DFT results

Compound	System	Theory	Remark	Result
exchange reaction W(CH₃)₃F₃(g) + Al(CH₃)₃(g) → W(CH₃)₄F₂(g) + Al(CH₃)₂F(g)	-	ωB97X-D3(BJ)	-	relative entropy ΔS of the singlet TS in step 1 of 2 at 298 K and 1 bar (separated reactants as zero) -205.8 J/(mol K); ΔZPVE (TS minus isolated reactants, singlet PES, step 1 of 2) 8.8 kJ mol⁻¹
gas-phase oxidative addition Rh(EtCp) + PH3 → RhH(EtCp)(PH2)	-	ωB97X-D3(BJ)	-	entropy of the transition state of step 2 in the 2-step triplet path relative to the isolated reactants at 298 K and 1 bar -152.0 J/(mol K); zero-point part of the transition-state enthalpy, triplet route, step 2 of 2, relative to infinitely separated reactants 1.7 kJ mol⁻¹
W(NH₂)₃Cl₃ + NH₃ → W(NH₂)₄Cl₂ + HCl (gas-phase protonolysis)	-	ωB97X-D3(BJ) (ωB97X-V for some structures)	-	relative entropy ΔS of the singlet TS in step 1 of 2 at 298 K and 1 bar (separated reactants as zero) -150.5 J/(mol K); ΔZPVE (TS minus isolated reactants, singlet PES, step 1 of 2) 9.1 kJ mol⁻¹
gas-phase ligand exchange Rh(C2H4)2(acac) + GeH4 → RhH(C2H4)2 + GeH3OC(CH3)(CHC(CH3)(O))	acac: acetylacetonate	ωB97X-D3(BJ)	-	relative entropy ΔS of the singlet TS in step 2 of 2 at 298 K and 1 bar (separated reactants as zero) -146.0 J/(mol K); ΔZPVE (TS minus isolated reactants, singlet PES, step 2 of 2) 5.5 kJ mol⁻¹
Ta(OH)₃Br₂ + H₂O → Ta(OH)₄Br + HBr (gas-phase protonolysis)	-	ωB97X-D3(BJ)	-	relative entropy ΔS of the singlet TS in step 2 of 2 at 298 K and 1 bar (separated reactants as zero) -152.0 J/(mol K); ΔZPVE (TS minus isolated reactants, singlet PES, step 2 of 2) -7.4 kJ mol⁻¹
MoO(NH₂)₂Cl₂ + NH₃ → MoO(NH₂)₃Cl + HCl (gas-phase protonolysis)	-	ωB97X-D3(BJ)	-	relative entropy ΔS of the singlet TS in step 2 of 2 at 298 K and 1 bar (separated reactants as zero) -146.7 J/(mol K); ΔZPVE (TS minus isolated reactants, singlet PES, step 2 of 2) -6.6 kJ mol⁻¹
oxidative addition reaction RhCl(PF₃) + GeH₄ → RhH(GeH₃)Cl(PF₃) in the gas phase	-	ωB97X-D3(BJ)	-	entropy of the transition state of step 2 in the 2-step triplet path relative to the isolated reactants at 298 K and 1 bar -128.1 J/(mol K); zero-point part of the transition-state enthalpy, triplet route, step 2 of 2, relative to infinitely separated reactants -2.4 kJ mol⁻¹
exchange reaction YCl₃(g) + SiH₂Cl₂(g) → YHCl₂(g) + SiHCl₃(g)	-	ωB97X-D3(BJ)	-	relative entropy ΔS of the singlet TS in step 1 of 2 at 298 K and 1 bar (separated reactants as zero) -173.5 J/(mol K); ΔZPVE (TS minus isolated reactants, singlet PES, step 1 of 2) 4.1 kJ mol⁻¹
gas-phase ligand exchange Ni(Me-amd)2 + AlH3 → NiH(Me-amd) + AlH2(Me-amd)	Me-amd: N,N'-dimethylacetamidinate	ωB97X-D3(BJ)	spin-contaminated	relative entropy ΔS of the singlet TS in step 1 of 2 at 298 K and 1 bar (separated reactants as zero) -167.1 J/(mol K); ΔZPVE (TS minus isolated reactants, singlet PES, step 1 of 2) 12.1 kJ mol⁻¹